At the HSE06 level, orthorhombic strontium copper silver fluoride (Sr2CuAgF8) (Fmmm, #69) shows a maximum phonon frequency at Γ (simulation cell) of 474.9 cm^-1, a maximum local spin moment of 0.825 μB and a mixing enthalpy with respect to I4/mcm SrAgF4 and I4/mcm SrCuF4 of -55.34 meV atom⁻¹.